{"formula": "interstitial H in amorphous InGaZnO4 (cooled at 3 K/ps)", "case": "168-atom sample no. 6", "xc": "HISS", "remark": "a learned potential made the glass; not checked against measurements", "level depth E_C − ε(+1/-1) with each charge at its own most stable site (charge -1 limited to the hydride form) [eV]": -0.80, "+1/-1 transition level depth below the conduction band edge, from the global-minimum site of each charge state [eV]": -0.52}